1. CoRh2Pt intermetallic (space group I-4m2): TPSS magnetic moment 0.6 μ_B/atom
2. Sc2B3N5 (space group I-4m2), at 2 GPa: DFT (PBEsol) (remark: without LO-TO splitting) highest-frequency Γ mode without LO–TO splitting 1024 cm^-1
3. WMoCo2 (space group Cmmm): AM05 (remark: doubtful: it includes the strain energy of another functional's geometry) formation energy 0.0 eV atom⁻¹
4. ordered In0.8Al0.2P0.2As0.8 (space group Imm2), +2% uniaxial strain along [100]: r2SCAN meta-GGA lowest q = 0 optical phonon frequency ν_opt (minus sign if imaginary) 47.66 cm^-1
5. ZnPt2In intermetallic (space group Pmm2): BEEF-vdW computed Eg 0.0 eV
6. Ba2CoIr3Cu2 intermetallic (space group Pm): HSE06 hybrid DFT computed Eg 0.0 eV
7. NbCu3 intermetallic (space group Pm-3m): SevenNet-0 (machine-learned potential) lowest q = 0 optical phonon frequency ν_opt (minus sign if imaginary) 138.2 cm^-1
8. LuCuGa intermetallic (space group P63/mmc): DFT (PBEsol) Debye temperature from elastic constants 315.2 K
9. copper mercury gallium selenide (CuHg2GaSe4) (space group I-4): HSE06 hybrid DFT computed minimum direct band gap 0.442 eV
10. Pb4CdTe5 (space group R-3m): DFT (PBEsol) (remark: doubtful) static dielectric constant κ 133
11. Co2Sn3Pb (space group Fmm2): DFT (PBEsol) bulk modulus B 109 GPa
12. LuRuSn (space group P4/nmm): HSE12s (remark: without LO-TO splitting) highest-frequency Γ mode without LO–TO splitting 229 cm^-1
13. CaCdAl8O14 (space group C2), +1.5% uniaxial strain along [010]: HSE06 hybrid DFT computed Eg 5.1 eV
14. Cr3S2 (space group I4/mmm): r2SCAN+D3(BJ) mean atomic volume 14 Å³ per atom
15. ordered Ga0.6Al0.4As0.8Sb0.2 (space group R3m): DFT (PBEsol) formation energy -0.3 eV atom⁻¹
16. Ta10CoIr (space group C2/m): DFT (PBEsol) (remark: doubtful: it relaxed to a cell whose proportions differ from the given one's by over 8%) mean atomic volume 17 Å³ per atom
17. SrCdBiF (space group P4/nmm), -2% uniaxial strain along [110]: r2SCAN meta-GGA mean atomic volume 25 Å³ per atom
18. CdIn2PbAs4 (space group I-42m): DFT (PBEsol) isotropic shear modulus μ (Hill approximation) 22.60 GPa, E_Hill 59.23 GPa, C11 70.93 GPa, C12 43.09 GPa, C13 42.40 GPa, C33 71.60 GPa
19. Nb5WSn2 (space group P-4m2): PET-OMAD-S (machine-learned potential) lowest q = 0 optical phonon frequency ν_opt (minus sign if imaginary) 83.95 cm^-1
20. Nb2Ti2GeSi (space group P4mm): HSE06 hybrid DFT (remark: without LO-TO splitting) highest-frequency Γ mode without LO–TO splitting 415 cm^-1
21. yttrium nitride (YN2) (space group C2/c): HSE06 hybrid DFT computed Eg 0.0 eV
22. Ta4WRu3 intermetallic (space group I4/mmm): HSEsol computed Eg 0.0 eV
23. ordered Mg0.5Hg0.25Zn0.25S (space group P3m1), at 4 GPa: MACE-MPA-0 (machine-learned potential) mean atomic volume 22 Å³ per atom
24. B6SbP5 (space group P31m): r2SCAN meta-GGA (remark: doubtful) static dielectric constant κ 9